Simulation summary

Within LDA, Y3GeC in Pm-3m, #221 is found to have a computed band gap Eg of 0.00 eV.